DFT results

r2SCAN meta-GGA predicts that Ca1 La2 Zn9 in #166 has an unsigned quadrupole coupling constant (QCC) of La of 36.3 MHz and a frequency of the uppermost La NQR line of 7.77 MHz. r2SCAN+U gives As2 Cu1 Fe2 H2 O10 in #2 an unsigned quadrupole coupling constant (QCC) of As of 22.5 MHz and a frequency of the uppermost As NQR line of 12.2 MHz. r2SCAN meta-GGA gives RuCuAl in Cmmm an unsigned quadrupole coupling constant (QCC) of Al of 5.00 MHz and a frequency of the uppermost Al NQR line of 1.33 MHz. r2SCAN+U predicts that Ba2 Cu1 O6 U1 in #139 has an unsigned quadrupole coupling constant (QCC) of Cu of 89.4 MHz and a frequency of the uppermost Cu NQR line of 44.7 MHz. r2SCAN meta-GGA predicts that Bi1 Ca1 O5 Ti1 in #14 has an unsigned quadrupole coupling constant (QCC) of Bi of 183 MHz, a frequency of the uppermost Bi NQR line of 30.2 MHz, an electric field gradient V_zz at Ti of 3.81 ×10²¹ V/m², an electric field gradient asymmetry η at the titanium nucleus of 0.52, an unsigned quadrupole coupling constant (QCC) of Ti of 22.7 MHz and a frequency of the uppermost Ti NQR line of 4.74 MHz. r2SCAN meta-GGA predicts that Pd4 Si2 Sr1 in #136 has an unsigned quadrupole coupling constant (QCC) of Pd of 78.8 MHz, a frequency of the uppermost Pd NQR line of 23.4 MHz, an electric field gradient V_zz at Si of 1.36 ×10²¹ V/m² and an electric field gradient asymmetry η at the silicon nucleus of 0.15. r2SCAN+rVV10 gives caesium magnesium chloride in #194 an unsigned quadrupole coupling constant (QCC) of Mg of 1.09 MHz, a frequency of the uppermost Mg NQR line of 0.328 MHz, an electric field gradient V_zz at Cl of -4.65 ×10²¹ V/m², an electric field gradient asymmetry η at the chlorine nucleus of 0.28, an unsigned quadrupole coupling constant (QCC) of Cl of 9.19 MHz and a frequency of the uppermost Cl NQR line of 4.65 MHz. r2SCAN meta-GGA gives Ca1 Cl1 O4 Re1 in #12 an unsigned quadrupole coupling constant (QCC) of Re of 22.8 MHz, a frequency of the uppermost Re NQR line of 6.74 MHz, an electric field gradient V_zz at Cl of -2.33 ×10²¹ V/m², an electric field gradient asymmetry η at the chlorine nucleus of 0.81, an unsigned quadrupole coupling constant (QCC) of Cl of 4.61 MHz and a frequency of the uppermost Cl NQR line of 2.54 MHz. r2SCAN meta-GGA predicts that Ni2 Sb3 in #167 has an unsigned quadrupole coupling constant (QCC) of Sb of 223 MHz and a frequency of the uppermost Sb NQR line of 65.0 MHz. r2SCAN+rVV10 gives Cl6 Ge1 K1 Sc1 in #163 an unsigned quadrupole coupling constant (QCC) of Sc of 0.425 MHz, a frequency of the uppermost Sc NQR line of 0.091 MHz, an electric field gradient V_zz at Ge of 0.35 ×10²¹ V/m², an electric field gradient asymmetry η at the germanium nucleus of 0.00, an unsigned quadrupole coupling constant (QCC) of Ge of 1.65 MHz and a frequency of the uppermost Ge NQR line of 0.275 MHz. r2SCAN meta-GGA gives Ca1 In3 Ni2 in #63 an unsigned quadrupole coupling constant (QCC) of Ni of 4.02 MHz and a frequency of the uppermost Ni NQR line of 2.01 MHz. r2SCAN meta-GGA predicts that Cu1 K1 Na4 O2 Se1 in #123 has an unsigned quadrupole coupling constant (QCC) of Na of 6.97 MHz, a frequency of the uppermost Na NQR line of 3.49 MHz, an electric field gradient V_zz at Cu of -9.46 ×10²¹ V/m², an electric field gradient asymmetry η at the copper nucleus of 0.00, an unsigned quadrupole coupling constant (QCC) of Cu of 50.3 MHz and a frequency of the uppermost Cu NQR line of 25.2 MHz. r2SCAN meta-GGA predicts that Bi1 Pd1 Ti1 in #139 has an unsigned quadrupole coupling constant (QCC) of Pd of 16.1 MHz, a frequency of the uppermost Pd NQR line of 4.83 MHz, an electric field gradient V_zz at Bi of -31.1 ×10²¹ V/m², an electric field gradient asymmetry η at the bismuth nucleus of 0.00, an unsigned quadrupole coupling constant (QCC) of Bi of 317 MHz and a frequency of the uppermost Bi NQR line of 52.9 MHz. r2SCAN+rVV10 gives KPbScBr6 in P-31c an unsigned quadrupole coupling constant (QCC) of Br of 96.0 MHz and a frequency of the uppermost Br NQR line of 49.2 MHz. r2SCAN+rVV10 gives Br2 Cl1 Ir1 in #12 an unsigned quadrupole coupling constant (QCC) of Cl of 41.6 MHz and a frequency of the uppermost Cl NQR line of 21.4 MHz. r2SCAN meta-GGA gives Co1 Cr1 Rh1 in #63 an unsigned quadrupole coupling constant (QCC) of Co of 14.8 MHz, a frequency of the uppermost Co NQR line of 3.13 MHz, an electric field gradient V_zz at Rh of -1.93 ×10²¹ V/m² and an electric field gradient asymmetry η at the rhodium nucleus of 0.62.